Q: What does r2SCAN molecular dynamics give for one impact of a neutral 25 eV Xe atom on Si(100)-(2×1), with one Cl on each dimer atom (incident along the normal, on a line that passes 1.91 Å from Si 1.2 Å below the top and 0.14 Å from Si 2.5 Å below the top, slab at 0 K, depths below the host's highest atom, negative above it) (remark: one trajectory, not a mean)?
A: The increase in potential energy at t = 1.3 fs is -0.04 eV, the increase in potential energy at t = 11.6 fs is 0.03 eV, the increase in potential energy at t = 22.3 fs is 0.46 eV, the increase in potential energy at t = 33.2 fs is 1.59 eV, the increase in potential energy at t = 44.5 fs is 2.83 eV and the increase in potential energy at t = 56.1 fs is 2.59 eV.

Q: What does r2SCAN molecular dynamics give for one impact of a neutral 25 eV Ar atom on 4H-SiC(0001) (H-covered, one H atop each uppermost Si) (impinging along the normal, aimed 0.1 Å from the highest Si, with the line 0.10 Å from an H atom 1.5 Å over the top and 0.10 Å from an Si atom in the top level, surface at 0 K, depths below the host's highest atom (above it negative)) (remark: one trajectory, not a mean)?
A: The increase in potential energy at t = 217.5 fs is 9.66 eV and the increase in potential energy at t = 257.5 fs is 10.30 eV.